{"compound": "non-crystalline Ga-Zn oxide of metal composition Ga:Zn = 5:1", "system": "Ga atom (bonded to 4 O at 1.79 to 1.91 Å), quenched, defect-free, sample ID 3", "method": "r²SCAN", "remark": "such values missed their lab check; a learned potential made the glass", "quadrupole coupling C_Q of ⁷¹Ga [MHz]": -23.6, "field-gradient asymmetry η": 0.68}
{"compound": "amorphous phase of In-Ga-Zn-O with 2:3:1 cation stoichiometry", "system": "Ga atom (bonded to 5 O; 3.88 Å from the defect) at an O vacancy holding one H (charge +1; as H on metal; the missing O was bonded to 2 In and 2 Ga; nearest metals Ga at 1.9 Å, Ga at 2.2 Å, In at 2.4 Å, In at 2.4 Å and Zn at 3.5 Å)", "method": "HSE06 on r2SCAN geometries", "remark": "such values missed their lab check; a learned potential made the glass", "quadrupole coupling C_Q of ⁷¹Ga [MHz]": 20.4}